* CCF3 adsorbed on the Rh(100) surface: r²SCAN+rVV10//rev-vdW-DF2 (remark: the same calculation in rev-vdW-DF2 missed its lab check) formation energy E_f with respect to gaseous CH4, HF and H2 2.68 eV
* initially bare Ru(10-10), after adsorbing 6.5 F per nm², removal of one surface atom as Ru(g), 0.92 nm² cell: rev-vdW-DF2//r²SCAN+rVV10 (remark: not checked against measurements; an upper bound; its electronic state is in doubt; r2SCAN+rVV10's magnetism here may be an artefact) minimum removal energy over the sites sampled, any ligands coming from the surface 7.79 eV
* theta-Al2O3 [C2/m], N on O's site next to a vacancy of Al, charge 0, spin 1, on the Al site with 4 O at a mean 1.77 Å and the O site with 3 Al at a mean 1.83 Å, about Cs symmetry, nucleus: O with 3 Al at 1.76 to 1.89 Å, 2.35 Å from the atom with the most spin, mean of 2 alike: r²SCAN on HSE06 geometries ¹⁷O quadrupole coupling constant 2.82 MHz, site spin magnetisation (Voronoi-cell integration) 0.060 electrons
* cubic Y2O3 [Ia-3, #206], F–Si complex (FO–SiY), charge +2, C1 symmetry, local vibrational mode: the highest of 4, mainly a stretch of O-Si: PBEsol at r²SCAN's lattice (remark: its lab check passed, but had no case like this) vibrational frequency in the harmonic approximation 762 1/cm
* electron-impact ionization of the gaseous pyridine adduct of WCl5 yielding the pyridine cation, neutral WCl5 and 2 electrons, py: pyridine: B2GP-PLYP-D3(BJ)//ωB97X-D3(BJ) (remark: not checked against measurements) thermodynamic threshold (T = 0 K) 10.57 eV
* shorted Hf0.5Zr0.5O2-based FeCAP (Pca21 phase, (001) orientation) with CoSi2(001) electrodes terminated by silicon, 8 cation planes thick, ordered alloy, fluorite-type CoSi2 strained to fit the film, abrupt single-domain model, polarization counted from cubic fluorite, with 1/2 O added and 1/2 H added for each outermost cation at its top interface, polarized toward the top interface: PBEsol on r²SCAN+rVV10 geometries (remark: not checked against measurements; the electrode is strained by up to 5.1%; an electrode reconstructed; electrons in the film probably pin an interface's barrier) electron barrier shift ΔΦe at the upper interface (nonstoichiometric minus stoichiometric) -0.92 eV
* gas-phase dissociation P(NEtMe)2(OH) → P(NEtMe)2 + OH: PBE0-D3(BJ)//ωB97X-D3(BJ) (remark: not checked against measurements) BDE at 0 K 3.99 eV
* non-crystalline In–Ga–Zn oxide with [In]:[Ga]:[Zn] = 2:1:2, In atom (with a share of the trapped electrons; neighbours O at 2.09, 2.16 and 2.19 Å; nearest metal Zn at 2.71 Å; 2.82 Å from the defect) at an O vacancy holding one H (charge -1; as H on metal; the missing O was bonded to 1 Ga and 3 Zn; nearest metals Zn at 1.7 Å, Ga at 2.1 Å, Zn at 2.5 Å, Zn at 2.8 Å and In at 2.8 Å): LAK on r²SCAN geometries (remark: such values missed their lab check, which had only other elements; a learned potential made the glass; it may ionize in a larger cell; metals trap two of the electrons, and in HSE06 such forms are almost never as stable as charge +1) ¹¹⁵In quadrupolar coupling constant C_Q 287 MHz, EFG asymmetry parameter η 0.04
* HfO2/nitrided SiO2 on Si(001), Hf atom (bonded to 7 O at 2.01 to 2.71 Å and 1 N at 2.25 Å; at the SiO2/HfO2 interface nearest the channel's upper face) in a stack: r²SCAN ΔSCF on HSE06 geometries (remark: atoms' shifts narrowly missed their lab check; one small model of the interface; a final state kept from drawing electrons into an empty level; the frozen core made Hf's shifts 21% too large in test molecules) Hf 4f core-electron binding energy shift (ΔCEBE), with the a-HfO2 interior average set to zero 0.52 eV
* gallium zinc oxide (amorphous, 1 Ga per 2 Zn), O atom (bonded to 1 Ga and 2 Zn; 3.45 Å from the defect) at an O vacancy holding one H (charge -1; as H on metal; the missing O was bonded to 1 Ga and 2 Zn; nearest metals Zn at 1.5 Å, Ga at 1.6 Å, Zn at 1.9 Å, Ga at 3.2 Å and Zn at 3.2 Å): r2SCAN (remark: not checked against measurements; a learned potential made the glass; metals trap two of the electrons, and in HSE06 such forms are almost never as stable as charge +1; without the cell's charged background, about 0.2 eV higher per unit of positive charge; with the core hole its sign may differ) ΔEB(O 1s, initial state) with respect to the pristine-film O average -0.24 eV, O 1s BE shift (initial state only, same atom, defective minus pristine) -0.06 eV
* 4H-SiC [P6_3mc, #186], Cl–Ga complex (ClC–GaSi), lowest-energy configuration for each charge state: r2SCAN (remark: not checked against measurements) lowest principal value of the force dipole tensor at defect charge q = +1, Fermi level at the top of the valence band (positive when it dilates the crystal) 14.0 eV, middle eigenvalue of the elastic dipole tensor, charge state +1, EF at the valence band maximum (positive for lattice expansion) 23.3 eV, most positive principal value of the elastic dipole tensor for charge state +1, Fermi level pinned at the VBM (positive for an expansive defect) 25.8 eV
* amorphous In-Ga-Zn oxide (In:Ga:Zn = 1:2:1), Ga atom (neighbours O at 1.90, 1.92, 1.99 and 2.01 Å; H at 1.63 Å; nearest metal Ga at 2.84 Å; 1.63 Å from the defect) at interstitial H (charge -1; as H on metal; nearest metals Ga at 1.6 Å, Ga at 1.8 Å, Ga at 2.8 Å, In at 3.0 Å and Ga at 3.2 Å): r2SCAN (remark: such values missed their lab check; a learned potential made the glass; usually not the lowest form at this charge) ⁷¹Ga quadrupolar coupling constant C_Q 14.0 MHz, EFG asymmetry parameter η 0.19
* c-In2O3, interstitial N atom (N(i)), defect charge +3, conc. 1E20 cm-3, temp. 300 K, relaxation-time approx., w/o free-carrier scattering: PBEsol (partly with r²SCAN force constants) + T-matrix and Boltzmann transport (remark: the same calculation in r2SCAN missed its lab check on dopants that give free carriers; the defect's scattering is probably a little low; rough, as an atom is too loosely held to be harmonic) frequency at which the cumulative κL reaches 50% of its total 1.2 THz, phonon mean free path Λ corresponding to a normalized cumulative thermal conductivity of 50% 160 nm
* monoclinic HfO2, Mg–Cu complex (Mg(Hf)–Cu(i)), charge +2, spin 1/2, about C1 symmetry, nucleus: Mg with 7 O at 2.02 to 2.44 Å and 1 Cu at 2.49 Å, part of the defect, 2.15 Å from the atom with the most spin: r²SCAN on HSE06 geometries (remark: the isotropic part lacks core polarization) A_iso(²⁵Mg) 2.08 MHz, anisotropic ²⁵Mg hyperfine coupling constant b (A∥ = a + 2b) -0.26 MHz
* initially bare TiN(100), then modified (N replaced by 3 Cl: 2.8 per nm²), recoil ejection of TiCl from the surface, kick along the outward normal to the group TiCl as a whole with ligands that it shared with its neighbours, which has 1 Ti-N, 3 Ti-Cl and 1 Cl-Ti bonds to the surface and whose Ti lies 0.48 Å below the highest atom, 0.71 nm² cell at 0 K, one trajectory after a recoil of 10.74 eV: r²SCAN molecular dynamics magnetic moment summed over the atomic spheres of the TiCl at 10.28 fs 1.07 Bohr magnetons, magnetic moment summed over the atomic spheres of the TiCl at 21.52 fs 1.25 Bohr magnetons, magnetic moment summed over the atomic spheres of the TiCl at 32.94 fs 1.40 Bohr magnetons, magnetic moment summed over the atomic spheres of the TiCl at 46.29 fs 1.57 Bohr magnetons, magnetic moment summed over the atomic spheres of the TiCl at 59.53 fs 1.71 Bohr magnetons, magnetic moment summed over the atomic spheres of the TiCl at 74.53 fs 1.78 Bohr magnetons
* α-cristobalite SiO2(101) surface with 4.9 single silanols/nm², etch step (*O)ZrF3 + HCl(g) → *OH + ZrClF3(g) (HCl breaking the last Zr-O back bond; once the site has reacted with 2 HF; Zr in place of the reacting Si atom; the site also has a dative bond to *OH), simulation cell of 1.63 nm²: HSE06-D3(BJ)//r²SCAN+rVV10 (remark: not checked against measurements) ΔE_ads prior to reaction (< 0 when bound) -0.29 eV, ΔE (separated reactants → separated products) 1.10 eV, reaction energy ΔE at the most favourable site found (isolated reactants to isolated products) 1.01 eV, E(adsorbed products) − E(separated reactants) -0.30 eV, desorption energy of the gas-phase product 1.40 eV
* Si3Ge (P-4m2) with Sb on 1.04% of the Si sites (3.8×10²⁰ cm⁻³), ordered alloy, periodic array of neutral dopants, site beside 2 Si and 2 Ge, at the undoped r2SCAN lattice, site symmetry mm2, no spin-orbit coupling: TASK on r²SCAN geometries (remark: not checked against measurements; another form is close in energy, and other methods may prefer it) n/ND 1
* single O2 molecule in an interstitial position in low-density (4.75 g/cm³) amorphous InGaZnO4, vs. gas-phase O2, Fermi level set to the CB edge: r2SCAN (remark: a learned potential made the glass; not checked against measurements, and a related check on crystals missed; without dispersion) standard deviation of the formation energy across sites adjacent to voids in charge state 0 0.02 eV, standard deviation of the formation energy across sites adjacent to voids in charge state -1 0.20 eV, standard deviation of the formation energy across sites adjacent to voids in charge state -2 0.32 eV
* As substituting for Si at the coincidence interface of C54 TiSi2(001) with N-terminated TiN(111), lowest-energy site, 1 solute per 1.38 nm², 7:19 surface-cell match, 4.2° rotation, TiN strained -3.1% and -3.6%, a < b < c setting: r2SCAN (remark: an idealized interface, with no sites tried inside the TiN) minimum As-Si distance from the solute 2.46 Å, minimum As-Ti distance from the solute 2.60 Å, minimum As-N distance from the solute 3.24 Å, atoms-in-molecules (AIM) charge of the As solute atom -1.12 e, arsenic solute atomic volume from Voronoi analysis 16.3 Å³
* non-crystalline In–Ga–Zn oxide with [In]:[Ga]:[Zn] = 1:3:2, nearest metal to an H on metal at interstitial H (charge -1): r²SCAN ΔSCF (remark: not checked against measurements; a learned potential made the glass; without the cell's charged background, about 0.2 eV higher per unit of positive charge; some sites aren't minima in HSE06; some sites include a lasting rearrangement of the glass; most sites probably have a lower form) Zn 2p XPS binding-energy shift from the element's average in the defect-free film (mean over 14 Zn-occupied sites) -0.04 eV, lower end of the range of Zn 2p binding-energy shifts ΔEb at 14 Zn sites (zero at the Zn mean of the film without defects) -0.42 eV, Zn 2p BE shift vs. the defect-free film's Zn mean (highest of 14 sites occupied by Zn) 0.27 eV, site-averaged zinc 2p core-electron binding energy shift (ΔCEBE) for the 11 sites bonded to 3 oxygen and 1 hydrogen atoms, relative to the zinc mean in the defect-free film 0.02 eV, site-averaged zinc 2p core-electron binding energy shift (ΔCEBE) for the 3 sites bonded to 4 oxygen and 1 hydrogen atoms, relative to the zinc mean in the defect-free film -0.24 eV
* indium zinc oxide (amorphous, 1 In per 2 Zn), Zn atom (bonded to 4 O; 3.62 Å from the defect) at an O vacancy (charge 0; the missing O was bonded to 1 In and 2 Zn; nearest metals Zn at 1.6 Å, Zn at 1.6 Å, In at 1.9 Å, Zn at 3.3 Å and Zn at 3.4 Å): r2SCAN (remark: such values missed their lab check; a learned potential made the glass) ⁶⁷Zn quadrupole coupling constant (C_Q) 16.2 MHz, EFG asymmetry parameter η 0.88
* glassy LaAlO3, reaction Al-O + H2O → Al-OH + H-O of one molecule with one Al-O bond, at one 1.75 Å bond picked as typical, with the attacked Al bonded to 4 O, and the leaving O to 2 Al and 2 La at angles of 85°, 121° and 126° to the bond, with the molecule beside it, before it reacts: r²SCAN+rVV10 (remark: a learned potential made the glass; other bonds change too) QTAIM charge of the attacked Al center 2.47 e, Bader charge of the leaving oxygen -1.59 e, Bader charge of the molecule-derived O -1.38 e, Bader effective charge of the H atom that undergoes transfer 0.64 e
* clean monoclinic ZrO2(-111) surface, C atom (bonded to 3 H and C; one of 4 alike) of intact adsorbed Si(OEt)4, at a coverage of 0.75/nm²: r²SCAN ΔSCF on r²SCAN+rVV10 geometries (remark: its lab check passed, but had no case like this) C 1s BE (vs. E_vac of the adsorbate-free surface, one-point calibration to experiment) 290.25 eV
* β-Si3N4(0001) with 6.0 NH2 and 6.0 NH per nm², reaction N-H* + HfI4 → N-HfI3* + HI (first ligand exchange), 1.50 nm² cell: r²SCAN+rVV10 (remark: this method missed its lab check on barriers; a lower path may exist) transition-state energy relative to the adsorbed state 0.50 eV